Simulation summary

We ran PBEsol on SnHf₃O₈ (P4̄3m) and found that its softest optical mode frequency at q = 0 (negative if unstable) is 115.2 cm-1, its average lattice thermal conductivity at 300 K is 4.101 W m⁻¹ K⁻¹ and its average κL at 300 K (isotopically pure) is 4.109 W m⁻¹ K⁻¹.